DFT results

At the r²SCAN+rVV10 level, O at an interstitial site in BiDySbAsSe6 (P21/m) (remark: in a cell of 40 atoms) shows an E_bind (single O interstitial) of 1.65 eV and an excess volume of the cell with one added O atom over the pristine cell of 12.5 Å3.